Simulation summary

- tetragonal IrMnSrP2 (space group I-4m2, No. 119): r2SCAN atomic volume 18.6 Å3/atom
- rhombohedral Zr3K2OF12 (space group R-3m, No. 166): HSE06 calculated bandgap 7.66 eV